First-principles data

dihafnium sulfide in P63/mmc, biaxial ε_∥ = +1%, (11-20) plane; PET-OMat-S (machine-learned potential); ΔE vs. the undeformed cell: 2.911 meV atom⁻¹; average in-plane stress (tensile positive): 2.362 GPa
Sn3GeO8 in P2, -1% uniaxial deformation along [010]; MACE-MPA-0 (machine-learned potential); ΔE vs. the undeformed cell: 0.715 meV atom⁻¹; uniaxial stress σ (positive in tension): -1.976 GPa
PdNiGeSi in Pmn21, shear strain of +2.25% between the [100] and [010] directions; PET-MAD-S 1.6 (machine-learned potential); ΔE vs. the undeformed cell: 1.782 meV atom⁻¹; shear stress: 1.816 GPa
alpha-aluminum orthoarsenate, -0.8% uniaxial deformation along [0001]; PET-OMat-S (machine-learned potential); ΔE vs. the undeformed cell: 0.193 meV atom⁻¹; uniaxial stress σ (positive in tension): -0.552 GPa
tetragonal lead titanium oxide, +1.2% uniaxial deformation along [001]; DFT (PBEsol) (remark: doubtful: it relaxed to a cell whose proportions differ from the given one's by over 8%); ΔE vs. the undeformed cell: 0.053 meV atom⁻¹; uniaxial stress σ (positive in tension): 0.147 GPa
FeCoPtNi intermetallic in Pmmm, shear strain of +5.4% between the [001] and [010] directions; PET-OMat-S (machine-learned potential); ΔE vs. the undeformed cell: 14.57 meV atom⁻¹; shear stress: 7.011 GPa
Sn4S7Se in R3m, +2.4% uniaxial strain along [11-20], other dimensions held; PET-OMat-S (machine-learned potential); ΔE vs. the undeformed cell: 3.134 meV atom⁻¹; uniaxial stress σ (positive in tension): 1.624 GPa
InBP2 in R3m, biaxial ε_∥ = -3%, (10-10) plane; PET-OMat-S (machine-learned potential); ΔE vs. the undeformed cell: 19.30 meV atom⁻¹; average in-plane stress (tensile positive): -5.558 GPa
dinickel germanide in P63/mmc, +1% uniaxial deformation along [0001]; PET-OMAD-S (machine-learned potential); ΔE vs. the undeformed cell: 0.803 meV atom⁻¹; uniaxial stress σ (positive in tension): 2.235 GPa
Ta3NbO10 (tantalum niobium oxide) in Pmm2, +1.5% uniaxial deformation along [001]; PET-OMat-S (machine-learned potential); ΔE vs. the undeformed cell: 2.216 meV atom⁻¹; uniaxial stress σ (positive in tension): 3.692 GPa
Rb2PdC2 (rubidium palladium carbide) in P-3m1, biaxial ε_∥ = +1.5%, (0001) plane; DFT (PBE); ΔE vs. the undeformed cell: 1.513 meV atom⁻¹; average in-plane stress (tensile positive): 0.657 GPa
WMoO6 (tungsten molybdenum oxide) in P4/n, +2% uniaxial deformation along [100], cell otherwise fixed; PET-OMat-S (machine-learned potential); ΔE vs. the undeformed cell: 2.363 meV atom⁻¹; uniaxial stress σ (positive in tension): 2.312 GPa
Ge7Si in P3m1, biaxial ε_∥ = -1%, (0001) plane; MACE-MPA-0 (machine-learned potential); ΔE vs. the undeformed cell: 2.505 meV atom⁻¹; average in-plane stress (tensile positive): -1.779 GPa
Al4PAs2Sb in Pmm2, +1% uniaxial strain along [001], other dimensions held; GFN1-xTB (tight binding); ΔE vs. the undeformed cell: 0.674 meV atom⁻¹; uniaxial stress σ (positive in tension): 0.921 GPa
Hf2ZrTiO8 (hafnium zirconium titanium oxide) in Cm, +3% uniaxial deformation along [001], cell otherwise fixed; DFT (PBEsol) (remark: doubtful); ΔE vs. the undeformed cell: 11.76 meV atom⁻¹
W7Mo in C2/m, +1% biaxial strain in the (001) plane; EAM (force field); ΔE vs. the undeformed cell: 5.363 meV atom⁻¹; average in-plane stress (tensile positive): 5.352 GPa
W2MoO9 in Cmmm, +1% biaxial strain in the (001) plane, other dimensions held; DFT (PBE); ΔE vs. the undeformed cell: 3.790 meV atom⁻¹; average in-plane stress (tensile positive): 4.252 GPa
Ga5P4As in R3m, +1.5% shear strain between [0001] and [1-100]; DFT (PBEsol); ΔE vs. the undeformed cell: 0.667 meV atom⁻¹; shear stress: 0.668 GPa
dibismuth tetroxide in P42/mnm, +3.6% uniaxial deformation along [001], cell otherwise fixed; DFT (r2SCAN) (remark: doubtful); ΔE vs. the undeformed cell: 15.03 meV atom⁻¹
K3Ca2SbO6 in Fddd, -1.2% uniaxial deformation along [010]; DFT (PBEsol); ΔE vs. the undeformed cell: 0.958 meV atom⁻¹; uniaxial stress σ (positive in tension): -1.575 GPa
lead-tin yellow type I (Pb2SnO4) in P42/mbc, biaxial ε_∥ = +2.4%, (100) plane; CHGNet 0.3.0 (machine-learned potential); ΔE vs. the undeformed cell: 1.723 meV atom⁻¹; average in-plane stress (tensile positive): 0.927 GPa
W2S3Se in P3m1, +3% uniaxial strain along [11-20]; PET-OMAD-S+D3(BJ) (machine-learned potential); ΔE vs. the undeformed cell: 10.36 meV atom⁻¹; uniaxial stress σ (positive in tension): 6.479 GPa
Ba3SrBi2 intermetallic in Immm, biaxial ε_∥ = +1.5%, (010) plane; PET-OMat-S (machine-learned potential); ΔE vs. the undeformed cell: 2.756 meV atom⁻¹; average in-plane stress (tensile positive): 0.635 GPa
PbSi2Ge3 in Cm, biaxial ε_∥ = +1.5%, (100) plane; MACE-MPA-0 (machine-learned potential); ΔE vs. the undeformed cell: 2.390 meV atom⁻¹; average in-plane stress (tensile positive): 1.007 GPa